Calculations on a surface Zn atom (bonded to 4 O; 1.2 Å below the adsorbate-free surface's top heavy atom; one of 3 alike) beside reacted AlMe2Cl (split into C2H6Al (on O) and Cl (on Zn)) on hydroxyl-terminated wurtzite ZnO(0001) with bridging OH at a surface density of 5.6 nm⁻² (coverage 0.92 × 10¹⁴ cm⁻²) with r2SCAN ΔSCF on r2SCAN+rVV10 geometries (remark: its lab check passed, but had no case like this; the slab has an unscreened polarization field; other products may be lower) yield a Zn 2p3/2 core-level shift from the substrate line (final-state part only) of 0.28 eV.